Calculated properties

amorphous SiO2 with 4.1×10¹⁴ OH/cm², reaction [C4H10O2Si]H* + MoCl5 → [C4H10O2Si]MoCl4* + HCl at a full inhibitor layer of butyltrihydroxysilane (bound by Si(nBu)(OH)3 + H* → SiC4H11O2* + H2O; 2.8 per nm²), A = 1.45 nm², P = 10 Pa by transition-state theory on optB88-vdW//r2SCAN+rVV10 (remark: not checked against measurements; an unconfirmed saddle; one patch of a glass that a learned potential made; the slab has a lower form; with estimated vibrations) → kB T² d ln k/dT for the reaction from the adsorbed state at 400 °C 0.96 eV, log10 of the surface reaction rate constant relative to the adsorbed state, k in s⁻¹, T = 400 °C 6.0, log10 of the reverse rate constant in s⁻¹ at 400 °C 8.2, decadic logarithm of the reaction probability per incident molecule at 400 °C -2.3